## bixbyite indium(III) oxide (space group Ia-3), P-for-O substitution, charge state +1
r²SCAN results
2-atom average QTAIM charge for the higher-valued of 2 kinds of In site 3.3 Å from the defect centre: 1.94 e
O Bader charge averaged over 2 atoms located 3.4 Å from the center of the defect: -1.27 e
O Bader charge averaged over 2 atoms located 3.5 Å from the center of the defect: -1.28 e
QTAIM charge of a single In atom 3.5 Å away from the defect centre: 1.93 e
QTAIM charge of a single O atom 3.8 Å away from the defect centre: -1.27 e
QTAIM charge of a single In atom 4.2 Å away from the defect centre: 1.91 e

## clean a-InGaZnO₄ slab, surface In atom (bonded to 3 O, and to C of the adsorbate; 0.5 Å below the adsorbate-free surface's top heavy atom) beside reacted ZnMe2 (split into CH3Zn (on O) and CH3 (on In)), adsorbate coverage of 0.86 per nm²
r2SCAN on r2SCAN+rVV10 geometries results
remark: one small patch, and a learned potential made the glass; other products may be lower
ground-state Bader charge of In: 1.63 e
final-state partial charge on In from Bader analysis, including the charge of the core hole: 2.05 e

## cubic indium(III) phosphide (space group F-43m), In interstitial, charge +1, atom: In with 4 P at 2.53 to 2.69 Å and 1 In at 3.09 Å, bonded to the defect's own In
r²SCAN results
ground-state Bader charge of In: 0.81 e
In Bader charge variation ΔQ with respect to the perfect lattice: -0.01 e

## Ta (tantalum metal) (space group Im-3m), In substituting for Ta at the unstable stacking fault for 1/2[1-11] slip on (110)
r²SCAN results
Bader charge of In at the site nearest the fault plane: -0.64 e
nearest-neighbour distance of In at the site closest to the fault plane: 2.906 Å
indium Bader net charge away from the fault (bulk-like site): -0.65 e
shortest bond length of In in the bulk-like region away from the fault: 2.946 Å
defect relaxation volume away from the fault, in the bulk-like region: 3.0 Å^3

## CuAu-I ordered In₀.₅Ga₀.₅As (space group P-4m2), As vacancy next to a Ga vacancy, net charge -2 e, In/Ga ordering on alternate (001) planes, unlike the near-random real alloy
r²SCAN results
remark: the vacancy's electrons may be shared out unevenly
In Bader charge averaged over 2 atoms located 2.8 Å from the center of the defect: 0.52 e
As Bader charge averaged over 2 atoms located 2.8 Å from the center of the defect: -0.56 e
QTAIM charge of a single As atom 3.0 Å away from the defect centre: -0.57 e
QTAIM charge of a single Ga atom 3.7 Å away from the defect centre: 0.60 e
As Bader charge averaged over 2 atoms located 4.1 Å from the center of the defect: -0.67 e
Ga Bader charge averaged over 2 atoms located 4.2 Å from the center of the defect: 0.63 e

## In single atom on freestanding graphene with a V_6 hole (one C6 ring removed) edged by 6 substitutional N atoms, at its final position after adsorption
r2SCAN+rVV10 results
Q_B(In): 0.82 e
In magnetic moment (Hirshfeld): 0.00 μ_B
N↑ − N↓: 0 μ_B
nearest-neighbor In–N distance: 2.87 Å